Computed values

non-crystalline Al2O3 with 7.2 surface OH groups per square nanometer, reaction [C2H3O2]* + HfCl4 → Cl* + [C2H3O2]HfCl3* at a full inhibitor layer of acetic acid (bound by AcOH + OH* → C2H3O2* + H2O; 5.4 per nm²), supercell area 1.11 nm², p_gas = 10 Pa | transition-state theory on HSE06-D3(BJ)//r²SCAN+rVV10 (remark: not checked against measurements; one patch of a glass that a learned potential made; the reference layer relaxed to a lower form; the slab has a lower form; with estimated vibrations) | E_a(from adsorbed state, 250 °C) in the Arrhenius rate law: 2.19 eV | log10 of the forward rate constant from the adsorbed state (s⁻¹) at 250 °C: -8.0 | log10 of the rate constant of the reverse reaction in s⁻¹ at 250 °C: 12.6 | log₁₀ of the forward reaction rate per surface site (s⁻¹) at 250 °C, back reaction ignored: -8.0
HfO2 in Pca21, interstitial H, in its lowest form at each charge | HSE06 (remark: not checked against measurements) | (+/-) level relative to the valence band maximum: 4.06 eV | ∂(ε(+1/-1) − E_VBM)/∂P: 4 meV/GPa | shift per unit pressure of the (+1/-1) trap depth measured from the conduction band edge, E_C − E_T: 4 meV/GPa
SiH2(NMe2)2 adsorbed on amorphous SiO2 with 4.1 OH per nm², coverage 0.69 per nm², intact | r²SCAN+rVV10 (remark: this method missed its lab check; one small patch, and a learned potential made the glass; the surface is metastable, as it has a lower form) | energy of adsorption, negative when adsorption is favorable: -1.03 eV
the intermediate in the aqueous cleavage of the Ge-Si bond of GeF3-SiH3 (a cluster model of SiGe) by HF, 3 further explicit waters, etchant at 1 mol/L, associative path; at this point: adduct | ωB97M-V/SMD//B3LYP-D4 | WBI(Ge–Si_leaving): 0.91 | IAO partial charge of the central Ge: 1.47 e | IAO-derived partial atomic charge on the Si being displaced: 0.45 e
thermal ALD of RhAl on Al/Rh-terminated RhAl(110) from Rh(CH2CHCH2)3, then Al(C2H5)3, doses: 10 Pa for 2 s then 100 Pa for 10 s, with 5 s purges | a mean-field microkinetic model on rev-vdW-DF2 (worse than guessing on published processes) (remark: this model missed its lab check; the model has no sink for the precursor's carbon, so any that stays limits growth; no growth of RhAl, with solid C favoured; that may be false, as this functional puts deposition too far uphill) | net number of Al atoms deposited per unit area per cycle at 100 °C: 0.00 atoms/nm² | net number of Rh atoms deposited per unit area per cycle at 100 °C: 0.00 atoms/nm² | net number of Al atoms deposited per unit area per cycle at 200 °C: 0.00 atoms/nm² | net number of Rh atoms deposited per unit area per cycle at 200 °C: 0.00 atoms/nm²
gas-phase reaction SiBr3CH3 → SiBr2CH3 + Br | r²SCAN+rVV10//PBE0-D3(BJ) (remark: not checked against measurements) | ΔH_298K of reaction: 375.8 kJ/mol
anatase TiO2 in I41/amd, N on O's site, charge +2, spin 1/2, about Cs symmetry, nucleus: N with 1 O at 1.37 Å and 3 Ti at 1.97 to 2.69 Å, part of the defect and with the most spin | DD-PBE0 on HSE06 geometries (remark: this charge is never the stable one; the sign means little, as η is near 1) | ¹⁴N NQCC: -4.72 MHz
wurtzite GaN in P63mc, interstitial H next to interstitial H, in its lowest form at each charge | HSE06 (remark: the pair may not be bound; not checked against measurements) | variation in defect formation energy with Fermi level at the top of the valence band, charge state +2, isotropic volume change of -1.5%: 227 meV | variation in defect formation energy with Fermi level at the top of the valence band, charge state +2, isotropic volume change of +1.5%: -225 meV | change in defect formation energy at -2% biaxial strain in the (001) plane for charge state +2, with the Fermi level at the VBM: 528 meV | change in defect formation energy at +2% biaxial strain in the (001) plane for charge state +2, with the Fermi level at the VBM: -219 meV | formation enthalpy change of the defect in charge state +2 with uniaxial loading along [100] to -1% strain, preferred orientation, Fermi energy at the valence-band edge: 153 meV | formation enthalpy change of the defect in charge state +2 with uniaxial loading along [100] to +1% strain, preferred orientation, Fermi energy at the valence-band edge: -30 meV